Crystal & Space group & Functional & Result \\
\hline
zinc fluoride (ZnF$_2$) & Cmce & r²SCAN+rVV10 & DOS effective mass m*$_{DOS}$ (holes) 6.6 m_0; effective density of states at the valence band edge at 300 K 4.2e+20 cm⁻³; ΔE(VB1–VB2) 0.00 eV \\
potassium copper selenide (KCuSe) & P6$_3$/mmc & r²SCAN & elastic stiffness constant C$_{11}$ 106 GPa; elastic stiffness constant C$_{12}$ 37.8 GPa; elastic stiffness constant C$_{13}$ 15.0 GPa; elastic stiffness constant C$_{33}$ 48.8 GPa; elastic stiffness constant C$_{44}$ 18.0 GPa \\
Heusler AlTiRu$_2$ & Fm$\bar{3}$m & r²SCAN & average Bader charge of Ru -1.67 e; average Bader charge of Ti 1.47 e; average Bader charge of Al 1.86 e \\
MgHfCo$_2$ intermetallic & Fm$\bar{3}$m & r²SCAN & g(E$_F$) 0.37 per eV per atom \\
vanadium gallium arsenide (V$_{12}$GaAs$_3$) & Pmmm & r²SCAN & average volume per atom 13.1 Å^3/atom \\
copper indium gallium selenide (Cu$_2$InGaSe$_4$) & I$\bar{4}$ & r²SCAN & VBM-referenced center of mass of the occupied Ga 4s partial DOS -7.81 eV; number of electrons in occupied 4p states per Ga atom 1.7; number of electrons in occupied 4p states per Se atom 4.6; VBM-referenced center of mass of the occupied Se 4p partial DOS -3.75 eV \\
zirconium ruthenium nitride (Zr$_6$RuN$_4$) & Cmcm & r²SCAN & Zr 4d PDOS at E$_F$ (states/eV/Zr atom) 0.51; Ru 4d PDOS at E$_F$ (states/eV/Ru atom) 0.47; N 2p PDOS at E$_F$ (states/eV/N atom) 0.10 \\
BaLa$_3$Ag$_4$ intermetallic & P4/mmm & r²SCAN & reflectance at a wavelength of 450 nm 43 %; reflectance at a wavelength of 550 nm 57 %; reflectance at a wavelength of 633 nm 49 %; reflectance at a wavelength of 650 nm 48 % \\